Computed values

HSE06 + SOC gives In0.9375Al0.0625As0.875Sb0.125/In0.5Al0.5As0.4375Sb0.5625 on GaSb(001) a conduction band discontinuity ΔE_c (positive if higher in In0.5Al0.5As0.4375Sb0.5625) of 0.831 eV, a valence band discontinuity ΔE_v (positive if higher in In0.9375Al0.0625As0.875Sb0.125) of -0.0778 eV, a calculated bandgap of In0.9375Al0.0625As0.875Sb0.125 of 0.250 eV and a calculated bandgap of In0.5Al0.5As0.4375Sb0.5625 of 1.00 eV.
a dielectric-dependent hybrid + SOC predicts that Sr0.5Pb0.5SnO3/SrSnO3 on Ba0.5Ca0.5HfO3(001) (remark: this method failed a lab check: barrier for electrons) has a conduction band discontinuity ΔE_c (positive if higher in SrSnO3) of -0.137 eV.
HSE06 + SOC gives Zn0.25Mg0.75S/Ge on Ge(110) (remark: this method failed a lab check: barrier for electrons) a conduction band discontinuity ΔE_c (positive if higher in Ge) of -0.292 eV.
HSE06 + SOC gives CdS0.5Se0.5/CdS on InP(110) a conduction band discontinuity ΔE_c (positive if higher in CdS) of 0.0235 eV, a valence band discontinuity ΔE_v (positive if higher in CdS0.5Se0.5) of 0.393 eV, a calculated bandgap of CdS0.5Se0.5 of 1.67 eV and a calculated bandgap of CdS of 2.09 eV.